Calculated properties

Formula, Space group, Theory, Result
Rh3Bi4, C2/m, r²SCAN, volumetric mass density 11.68 g cm⁻³; ΔE vs. competing phases 31 meV atom⁻¹; crystal binding energy relative to isolated atoms 3.81 eV/atom; D(EF) 0.48 per eV per atom
half-Heusler TaCoSn, F-43m, GGA-PBEsol, volumetric mass density 11.65 g cm⁻³; ΔE vs. competing phases -130 meV atom⁻¹
Ta3Sb5O16, #2, GGA-PBEsol, volumetric mass density 7.23 g cm⁻³; ΔE vs. competing phases 2 meV atom⁻¹
Ca4Re25, I-43m, r²SCAN, volumetric mass density 17.32 g cm⁻³; ΔE vs. competing phases 142 meV atom⁻¹; crystal binding energy relative to isolated atoms 6.65 eV/atom; D(EF) 0.65 per eV per atom
K3PdH3, #136, r²SCAN, volumetric mass density 2.54 g cm⁻³; ΔE vs. competing phases 12 meV atom⁻¹; crystal binding energy relative to isolated atoms 2.25 eV/atom
Ti2SnN, #63, r²SCAN, volumetric mass density 5.86 g cm⁻³; crystal binding energy relative to isolated atoms 5.42 eV/atom; D(EF) 0.703 per eV per atom
Sr3Ca3CuNi4O15, #1, r²SCAN, volumetric mass density 4.87 g cm⁻³; ΔE vs. competing phases 62 meV atom⁻¹; crystal binding energy relative to isolated atoms 4.95 eV/atom
AgRu2O4, Pnma, r²SCAN, volumetric mass density 8.04 g cm⁻³; ΔE vs. competing phases 203 meV atom⁻¹; crystal binding energy relative to isolated atoms 4.65 eV/atom; D(EF) 0.29 per eV per atom
MgCdTe2, I-42d, r²SCAN, volumetric mass density 4.72 g cm⁻³; ΔE vs. competing phases 2 meV atom⁻¹; crystal binding energy relative to isolated atoms 2.64 eV/atom
Ca16La7ZnSb8O48, P1, r2SCANh, volumetric mass density 5.16 g cm⁻³; ΔE vs. competing phases 78 meV atom⁻¹
BaThSc2PtGeN, #129, r²SCAN, volumetric mass density 7.78 g cm⁻³; crystal binding energy relative to isolated atoms 5.62 eV/atom; D(EF) 0.392 per eV per atom
CsAlTe2, #122, r2SCAN+rVV10, volumetric mass density 4.44 g cm⁻³; ΔE vs. competing phases 64 meV atom⁻¹; crystal binding energy relative to isolated atoms 3.33 eV/atom
Cd2PI, #33, r²SCAN, volumetric mass density 4.92 g cm⁻³; ΔE vs. competing phases -18 meV atom⁻¹; crystal binding energy relative to isolated atoms 2.10 eV/atom
La15Cu16GaO48, #8, r2SCAN+U, volumetric mass density 7.08 g cm⁻³; ΔE vs. competing phases 44 meV atom⁻¹
CaMg2Zr3N6, Fddd, r²SCAN, volumetric mass density 5.14 g cm⁻³; ΔE vs. competing phases 44 meV atom⁻¹; crystal binding energy relative to isolated atoms 5.89 eV/atom
Li2Ca2SiTe, Pmc21, r2SCAN+rVV10, volumetric mass density 3.02 g cm⁻³; ΔE vs. competing phases 9 meV atom⁻¹; crystal binding energy relative to isolated atoms 3.39 eV/atom